Computed values

Q: What does r2SCAN give for Al on Y's site next to a vacancy of O in cubic Y2O3 in Ia-3 (charge +2, on the Y site with 6 O at 2.25 to 2.33 Å, atom: Y with 5 O at 2.15 to 2.30 Å, 2.4 Å from the defect)?
A: The Bader charge of Y (ground state) is 2.17 e and the change in the Bader charge of Y (from the perfect crystal) is -0.03 e.